crystal, method, remark, surface exchange barrier [eV]
Cu self-adatom on Cu(100) with 25 at.% Sn in the outermost layer, r2SCAN+rVV10, "not checked against measurements; the adatom is partly embedded, or the surface buckles under it; probably depends on the cell's size; the added element's arrangement is assumed", 0.432
a single Ni adatom on W(100), r2SCAN+rVV10, this method missed its lab check on barriers; the slab's magnetism may be an artefact, 1.572